First-principles data

compound  case  theory  remark  thermochemical threshold at 0 K [eV]
the gas-phase ion-pair formation e⁻ + WPhCl5 → WPhCl4⁺ + Cl⁻ + e⁻  -  r2SCAN-D4//ωB97X-D3(BJ)  not checked against measurements  6.11
gas-phase ion-pair formation e⁻ + TaCl3(NMe2) → TaCl3⁺ + NMe2⁻ + e⁻  -  B2GP-PLYP-D3(BJ)//ωB97X-D3(BJ)  not checked against measurements  10.99
gas-phase EI fragmentation CH2=NH + e⁻ → [H]⁺ + HCNH + 2e⁻  parent molecule: methanimine  B2GP-PLYP-D3(BJ)//ωB97X-D3(BJ)  this method's mean absolute error is over its lab check's limit  17.54
gas-phase dissociative ionization e⁻ + AlCl(NMe3) → Al(NMe3)⁺ + Cl + 2 e⁻  -  CCSD(T)//ωB97X-D3(BJ)  not checked against measurements  9.79